Task: estimate the r2SCAN, of the electrons alone, at long wavelengths result for stannite Cu2HgGeS4 (I-42m).
Answer: refractive index 3.246 and birefringence 0.064

Q: What does r2SCAN, of the electrons alone, at long wavelengths give for Tl2CaF4 (I4/mmm)?
A: The refractive index is 1.814 and the birefringence is 0.054.